Simulation summary

the (110) bcc W/(001) C49 ZrSi<sub>2</sub> stack (stack order bottom → top, 12:3 coincidence-lattice match, strained by at most 2.2%, twist angle 17° between consecutive crystals' close-packed rows) was studied in DFT (r2SCAN) (remark: an idealized interface), where its net Bader charge per area of the lower W equals 0.2 e/nm² and its net Bader charge per area of the upper ZrSi2 equals -0.2 e/nm². Within DFT (r2SCAN), the bcc W(110) / D023 Al3Zr(114) junction (listed from the bottom up, matched at 16:2 surface cells, strained by up to 1.6%, each crystal's close-packed rows turned from the last one's by 15°) (remark: an idealized interface) is found to have a net Bader charge per area of the lower W of -7.6 e/nm² and a net Bader charge per area of the upper Al3Zr of 7.6 e/nm². the bcc W(110)/fcc Rh(111) interface (stack order bottom → top, 5:6 coincidence-lattice match, strained by at most 1.9%, twist angle 19° between consecutive crystals' close-packed rows) was studied in DFT (r2SCAN) (remark: an idealized interface; a lower structure may exist), where its net Bader charge per area of the lower W equals 4.4 e/nm² and its net Bader charge per area of the upper Rh equals -4.4 e/nm².